Computed values

K2NaGaAs2, (010)-cut slab, ~7 Å thick, outermost K replaced by Rb | HISS | calculated E_g 1.2 eV
Nb3V4Sn2 (space group P-3m1) | DFT (LDA) | calculated E_g 0.0 eV
Zr4MoW3Si4 (space group C2/m) | DFT-PBEsol | calculated E_g 0.0 eV
SnSb3Te6 (space group Cm), sheet, 2 layers | HSE06+D3(BJ) | calculated E_g 0.0 eV
BaV2CoO8 (space group P-3) | HISS (remark: doubtful: the run may have ended in a false, metastable or unconverged electronic or spin state) | calculated E_g 2.7 eV
LaRu2B2 (space group Fddd) | r2SCAN+SOC | calculated E_g 0.0 eV
CoAg (space group P3m1) | HSE12 | calculated E_g 0.0 eV
RbCaBrI2(010) surface (space group P21/m), 9.2-Å-thick slab | DFT-HSE06 | calculated E_g 4.6 eV
Al7InB2N4As6 (space group Pm) | DFT-HSE06 | calculated E_g 0.0 eV
Cr3B2(101) surface (space group P4/mbm), 8.9-Å-thick slab | DFT-HSE06 | calculated E_g 0.0 eV; vs experiment: bulk Cr3B2 (phase not stated): band gap 0 eV (metallic, no gap)
Sc3Te2Se2 (space group C2/m), (110) surface, 3.7 Å film | DFT-HSE06 | calculated E_g 0.0 eV
TaPd3(10-10) surface (space group P63/mmc), 14.2-Å-thick slab | DFT-HSE06 | calculated E_g 0.0 eV
TiSnS3Se(110) surface (space group Imm2), 10.1-Å-thick slab | DFT-HSE06 | calculated E_g 1.3 eV
Ca2RhZn3(10-10) surface (space group P63/mmc), 13.8-Å-thick slab | DFT-HSE06 | calculated E_g 0.0 eV
Ge2STe(100) surface (space group P21/m), 11.5-Å-thick slab | DFT-HSE06 (remark: doubtful: the cells may differ in a second way, such as a distortion that only some of them made, so their differences needn't come from the stated change) | calculated E_g 1.4 eV
NaInSi2O6 pyroxene(001) surface, 7.7-Å-thick slab | HISS | calculated E_g 3.7 eV
Ti2NiAl(100) surface (space group I4/mmm), 10.3-Å-thick slab | HSEsol | calculated E_g 0.0 eV
CaFeO2Cl (space group C2/m) | HSE03 (remark: not the ground state) | calculated E_g 2.6 eV
Cs2SrSnGeSe4 (space group Cm) | PBEsol+D3(BJ) | calculated E_g 0.9 eV
Nb2TiVS5O3 (space group Cm) | DFT-HSE06 | calculated E_g 0.0 eV
Sb5Se8(001) surface (space group F-43m), 5.8-Å-thick slab | DFT-HSE06 | calculated E_g 0.0 eV
NbVMoSi (space group Ama2) | rev-vdW-DF2 | calculated E_g 0.0 eV
TaPdZn2 (space group P4/mmm), (110) surface, 4.1 Å film | optB86b-vdW | calculated E_g 0.0 eV
vacancy-ordered double perovskite K2TiCl6(111) surface (space group Fm-3m), 5.6-Å-thick slab | r2SCAN+rVV10 | calculated E_g 2.6 eV